crystal; symmetry; method; result
ordered Si₂.₅Ge₀.₅N₄; Pm; mBJ; directionally averaged hole effective mass (harmonic mean) 1.462 m_e
YSc₄InN₆; Cm; r²SCAN+rVV10; directionally averaged hole effective mass (harmonic mean) 0.426 m_e
ordered PbS₀.₅Se₀.₅; P3m1; GGA-PBEsol; "directionally averaged hole effective mass (harmonic mean) 0.259 m_e; single-crystal elastic constant C11 55.27 GPa; single-crystal elastic constant C12 57.37 GPa; single-crystal elastic constant C13 10.19 GPa; single-crystal elastic constant C33 72.49 GPa"
AlB₂P₂Sb; P3m1; r²SCAN; directionally averaged hole effective mass (harmonic mean) 0.279 m_e